hexagonal Mg1 O6 Sn1 Y2 (P-6m2, no. 187), constrained to the MgSc2SnO6 lattice / HSE06 / mean nearest-neighbour distance: 1.969 Å / average of the 3 shortest interatomic distances from the Y site: 2.097 Å
orthorhombic Cs2 Ni1 Rh2 S4 (Cmme, no. 67), (001)-plane biaxial strain: -1.6% / PBEsol / computed band gap Eg: 0.24 eV
NaMnAsO4 (I-4) / r2SCAN / maximum spin magnetic moment on a single atom: 4.363 Bohr magnetons
monoclinic Sc1 Te4 Y1 (C2/m, no. 12) / LDA / near-Fermi-level density of states (DOS, window half-width ≈ 0.4 eV): 0.387 states/eV per atom
rhombohedral Bi1 O6 Sc3 (R-3, no. 148) / MACE-MPA-0 (machine-learned potential) / lowest zone-center optical phonon frequency (negative if imaginary): 83.43 cm⁻¹
Zr8SiC3 (R-3m) / SevenNet-l3i5 (machine-learned potential) / bulk modulus: 101 GPa
low cristobalite (silicon dioxide) / LDA / hole conductivity effective mass (directional harmonic mean): 1.931 m0
trigonal S5 Sn1 Te1 V2 (P3m1, no. 156), (0001)-plane biaxial strain: +1.5% / vdW-DF2 / near-Fermi-level density of states (DOS, window half-width ≈ 0.2 eV): 0.338 states/eV per atom / spin polarisation near the Fermi level: 44.49 % / maximum spin magnetic moment on a single atom: 1.233 Bohr magnetons / E_strained − E_unstrained: 4.351 meV atom⁻¹ / mean biaxial stress (tension positive): 2.017 GPa